{"formula": "Ba4SbI2Cl3", "sg": "Cm", "xc": "PBEsol0+SOC", "remark": "doubtful: the cell and its end members may not have kept one structure", "energy of mixing from Ba4SbI5 and Ba4SbCl5 in the C2/m structure [meV/atom]": 21.75}
{"formula": "Ba4SbICl4", "sg": "Cm", "xc": "DFT (PBEsol)", "remark": "doubtful: the cell and its end members may not have kept one structure", "energy of mixing from Ba4SbI5 and Ba4SbCl5 in the C2/m structure [meV/atom]": -13.71}